First-principles data

With HSE, we obtain for a random alloy of MoSe0.75S1.25 (space group P63/mmc) a calculated electronic band gap E_g with SOC included of 1.45 eV and a calculated bowing parameter b of the energy gap of -0.02 eV.
Calculations on Ru2Si2Th (space group #139) with r²SCAN yield a calculated electronic band gap E_g with SOC included of 0.00 eV.
Calculations on a disordered solid solution of ZnTe0.756S0.244 (space group #216) with HSE yield a calculated electronic band gap E_g with SOC included of 1.94 eV, a calculated bowing parameter b of the energy gap of 2.35 eV and an E_g bowing b including spin-orbit effects of 2.41 eV.
Calculations on a random alloy of ZnAl0.25Ga1.75O4 (space group Fd-3m) with HSE yield a calculated electronic band gap E_g with SOC included of 4.55 eV, a calculated smallest direct band-gap energy E_g,dir of 4.77 eV and a calculated bowing parameter b of the energy gap of 0.61 eV.